Simulation summary

According to r2SCAN meta-GGA, HfBeN<sub>2</sub> [No. 156] has a density of 8.60 g/cm³, an energy above competing phases of 148 meV/atom and a cohesive energy of 6.41 eV/atom. According to r²SCAN+rVV10, Tl2NiAs4Se8 [P-1] has a density of 5.89 g/cm³, an energy above competing phases of 48 meV/atom and a cohesive energy of 3.11 eV/atom. As measured, In2Te3 (F-43m) has a density of 5.8 g/cm³. According to optB86b-vdW, In<sub>2</sub>Te<sub>3</sub> [No. 186] has a density of 6.59 g/cm³, an energy above competing phases of 26 meV/atom and a states at Fermi level of 0.35 per eV per atom. At the r2SCAN meta-GGA level, Pd<sub>2</sub>SrGe [No. 166] shows a density of 7.09 g/cm³, an energy above competing phases of 45 meV/atom, a cohesive energy of 4.16 eV/atom and a states at Fermi level of 0.50 per eV per atom. According to r²SCAN+rVV10, ZnGa2GeAs4 [I-4] has a density of 5.35 g/cm³, an energy above competing phases of 8 meV/atom and a cohesive energy of 3.33 eV/atom. At the r2SCAN meta-GGA level, Ga7Ti2V7O32 [P1] shows a density of 5.12 g/cm³, an energy above competing phases of 40 meV/atom and a cohesive energy of 5.60 eV/atom. At the r2SCAN meta-GGA level, InPtMg [No. 216] shows a density of 8.79 g/cm³, a cohesive energy of 3.94 eV/atom and a states at Fermi level of 0.43 per eV per atom. According to r2SCAN meta-GGA, GaLaBa<sub>2</sub>O<sub>5</sub> [No. 14] has a density of 5.96 g/cm³, an energy above competing phases of -8 meV/atom and a cohesive energy of 5.74 eV/atom. At the r2SCAN meta-GGA level, Ti4VC5 [R-3m] shows a density of 5.09 g/cm³, an energy above competing phases of 10 meV/atom, a cohesive energy of 7.04 eV/atom and a states at Fermi level of 0.27 per eV per atom. At the optB86b-vdW level, Ru<sub>2</sub>Te<sub>2</sub>SeS [No. 4] shows a density of 8.17 g/cm³. Experimentally, TiO2 (phase not stated) has a density of 4.26 g/cm³ (theoretical density) and a cohesive energy of 1913 kJ/mol, or 6.609 eV per atom (atomisation enthalpy at 298 K). According to r2SCAN meta-GGA, TiO<sub>2</sub> [No. 12] has a density of 3.42 g/cm³, an energy above competing phases of 52 meV/atom and a cohesive energy of 6.73 eV/atom. According to r2SCAN meta-GGA, Mg4Cu20CdZn15 [R-3m] has a density of 7.84 g/cm³, an energy above competing phases of 57 meV/atom, a cohesive energy of 2.77 eV/atom and a states at Fermi level of 0.23 per eV per atom. According to r²SCAN+rVV10, PtCs<sub>2</sub>Se<sub>16</sub> [No. 117] has a density of 5.08 g/cm³, an energy above competing phases of 4 meV/atom and a cohesive energy of 3.03 eV/atom. At the optB86b-vdW level, RuTeSe [No. 29] shows a density of 8.52 g/cm³ and an energy above competing phases of 16 meV/atom. According to r2SCAN meta-GGA, MgThAsN [No. 129] has a density of 7.11 g/cm³, an energy above competing phases of -68 meV/atom and a cohesive energy of 5.32 eV/atom. At the r²SCAN+U level, Mo<sub>6</sub>ScDy<sub>7</sub>O<sub>30</sub> [No. 148] (nonmagnetic calculation) shows a density of 7.10 g/cm³. At the r2SCAN meta-GGA level, Al<sub>3</sub>CP<sub>3</sub>ON<sub>6</sub> [No. 174] shows a density of 3.15 g/cm³ and a cohesive energy of 5.36 eV/atom. According to r2SCAN meta-GGA, InRhP [No. 216] has a density of 7.57 g/cm³, an energy above competing phases of 376 meV/atom, a cohesive energy of 3.98 eV/atom and a states at Fermi level of 0.45 per eV per atom. At the r²SCAN+rVV10 level, α-GaAgO<sub>2</sub> [No. 166] shows a density of 7.35 g/cm³, an energy above competing phases of -67 meV/atom and a cohesive energy of 4.44 eV/atom. According to r²SCAN+rVV10, Mo<sub>3</sub>W<sub>4</sub>Te<sub>6</sub>S<sub>8</sub> [No. 146] has a density of 7.43 g/cm³, an energy above competing phases of 49 meV/atom and a cohesive energy of 4.95 eV/atom. According to HSE06+D3, Ti2PTe2 [R-3m] has a density of 6.35 g/cm³ and an energy above competing phases of -15 meV/atom. According to r2SCAN meta-GGA, Ac<sub>2</sub>Ge<sub>2</sub>O<sub>7</sub> [No. 2] has a density of 6.93 g/cm³, an energy above competing phases of -17 meV/atom and a cohesive energy of 5.97 eV/atom. At the r²SCAN+rVV10 level, ZnSrO<sub>2</sub> [No. 62] shows a density of 5.65 g/cm³, an energy above competing phases of -14 meV/atom and a cohesive energy of 4.69 eV/atom. At the r2SCAN meta-GGA level, AlGa<sub>3</sub>Ni<sub>3</sub> [No. 160] shows a density of 7.51 g/cm³, an energy above competing phases of 50 meV/atom, a cohesive energy of 4.17 eV/atom and a states at Fermi level of 0.44 per eV per atom. At the DFT (PBEsol) level, ScZrS2 [P63/mmc] shows a density of 4.85 g/cm³, an energy above competing phases of 133 meV/atom and a states at Fermi level of 0.66 per eV per atom. According to r2SCAN meta-GGA, Nb<sub>8</sub>TaO [No. 71] has a density of 9.24 g/cm³, a cohesive energy of 6.65 eV/atom and a states at Fermi level of 0.791 per eV per atom. Experiment gives SeO2 (selenolite, tetragonal, P42/mbc) a density of 4.161 g/cm³ (299 K, X-ray diffraction). According to r²SCAN+rVV10, beta-SeO<sub>2</sub> [No. 26] has a density of 4.41 g/cm³, an energy above competing phases of -194 meV/atom and a cohesive energy of 3.55 eV/atom. At the r²SCAN+U level, W<sub>2</sub>HfO<sub>8</sub> [No. 15] shows a density of 7.78 g/cm³ and an energy above competing phases of 24 meV/atom. At the r2SCAN meta-GGA level, Ga<sub>2</sub>AgSi<sub>2</sub>AsP<sub>4</sub> [No. 5] shows a density of 4.12 g/cm³, an energy above competing phases of 6 meV/atom and a cohesive energy of 3.72 eV/atom. At the r2SCAN meta-GGA level, Zr3MoC4 [R-3m] shows a density of 7.06 g/cm³, an energy above competing phases of 63 meV/atom, a cohesive energy of 7.38 eV/atom and a states at Fermi level of 0.26 per eV per atom. At the r²SCAN+rVV10 level, TiGeO4 [Cmmm] shows a density of 5.20 g/cm³, an energy above competing phases of 13 meV/atom and a cohesive energy of 6.02 eV/atom. According to r2SCAN meta-GGA, Bi<sub>2</sub>Be<sub>2</sub>K [No. 139] has a density of 6.18 g/cm³, an energy above competing phases of 180 meV/atom, a cohesive energy of 2.63 eV/atom and a states at Fermi level of 0.16 per eV per atom.